DFT results

RPBE on rescaled r2SCAN geometries predicts that the Co-F complex formed by replacing two Cu atoms with one Co and one F in cubic Cu (copper) (Fm-3m) (supercell with 108 lattice sites) (remark: not checked against measurements; only an order of magnitude, with no vibrational entropy) has a log₁₀ K_pair at 100 °C (dilute-limit equilibrium ratio of pair concentration to the product of isolated-solute concentrations, all per host atom) of 0.7 and a log₁₀ K_pair at 400 °C (dilute-limit equilibrium ratio of pair concentration to the product of isolated-solute concentrations, all per host atom) of 0.6. PBEsol on rescaled r2SCAN geometries gives the Al-N pair (Al on Rh's site and interstitial N) in Rh (Fm-3m) (108-site supercell) (remark: not checked against measurements; only an order of magnitude, with no vibrational entropy) a log₁₀ K_pair at 100 °C (dilute-limit equilibrium ratio of pair concentration to the product of isolated-solute concentrations, all per host atom) of 2.8 and a log₁₀ K_pair at 400 °C (dilute-limit equilibrium ratio of pair concentration to the product of isolated-solute concentrations, all per host atom) of 2.2. r2SCAN meta-GGA predicts that the Mg_Mo-C_i pair in cubic Mo (molybdenum) (Im-3m) (supercell with 108 lattice sites) (remark: not checked against measurements; the interaction reaches far, so further shells and periodic images may matter; only an order of magnitude, with no vibrational entropy) has a log₁₀ K_pair at 100 °C (dilute-limit equilibrium ratio of pair concentration to the product of isolated-solute concentrations, all per host atom) of 4.5 and a log₁₀ K_pair at 400 °C (dilute-limit equilibrium ratio of pair concentration to the product of isolated-solute concentrations, all per host atom) of 2.9. RPBE on rescaled r2SCAN geometries gives the Co-N pair (Co on Al's site and interstitial N) in Al (Fm-3m) (108-site supercell) (remark: not checked against measurements; may not be converged with the k-mesh; only an order of magnitude, with no vibrational entropy) a log₁₀ K_pair at 100 °C (dilute-limit equilibrium ratio of pair concentration to the product of isolated-solute concentrations, all per host atom) of 1.2 and a log₁₀ K_pair at 400 °C (dilute-limit equilibrium ratio of pair concentration to the product of isolated-solute concentrations, all per host atom) of 1.1. RPBE on rescaled r2SCAN geometries predicts that the C-S pair (interstitial C and S on Ru's site) in Ru (P63/mmc) (96-site supercell) (remark: not checked against measurements; the interaction reaches far, so further shells and periodic images may matter; only an order of magnitude, with no vibrational entropy) has a log₁₀ K_pair at 100 °C (dilute-limit equilibrium ratio of pair concentration to the product of isolated-solute concentrations, all per host atom) of 6.8 and a log₁₀ K_pair at 400 °C (dilute-limit equilibrium ratio of pair concentration to the product of isolated-solute concentrations, all per host atom) of 4.1. r2SCAN meta-GGA gives the Si-O pair (Si on Al's site and O off-centre on a vacant Ni site) in NiAl (Pm-3m) (CsCl type structure, 108-site supercell) (remark: not checked against measurements; may include binding to the vacancy beside O; only an order of magnitude, with no vibrational entropy) a log₁₀ K_pair at 100 °C (dilute-limit equilibrium ratio of pair concentration to the product of isolated-solute concentrations, all per host atom) of 2.0 and a log₁₀ K_pair at 400 °C (dilute-limit equilibrium ratio of pair concentration to the product of isolated-solute concentrations, all per host atom) of 1.8.